Simulation summary

When Sr2Ag6GaAl [C2/m, no. 12] is calculated with r2SCAN, the principal EFG component Vzz at the Sr site is 2.58 ×10²¹ V/m², the quadrupole asymmetry parameter for strontium is 0.27, the Sr quadrupolar coupling magnitude is 19.0 MHz, the highest ν_NQR(Sr) is 3.15 MHz, the principal EFG component Vzz at the Ga site is 5.75 ×10²¹ V/m² and the quadrupole asymmetry parameter for gallium is 0.23.
We ran r2SCAN on La2NiAu3Ge4 [P-4m2, no. 115] and found that its average QTAIM charge of La is 1.63 e, its average QTAIM charge of Ni is -0.25 e, its average QTAIM charge of Au is -1.00 e and its average QTAIM charge of Ge is -0.01 e.